First-principles data

W2GeSi3 (#99) was studied in hybrid DFT (HSE06), where its calculated bandgap energy equals 0.00 eV.

Rb2KAg3P2 (#166) was studied in hybrid DFT (HSE06), where its calculated bandgap energy equals 2.02 eV.

CaSb2O4 (#135) was studied in hybrid DFT (HSE06), where its calculated bandgap energy equals 3.61 eV.

Si2Te (#63) was studied in hybrid DFT (HSE06) (remark: without spin-orbit coupling), where its calculated bandgap energy equals 0.00 eV.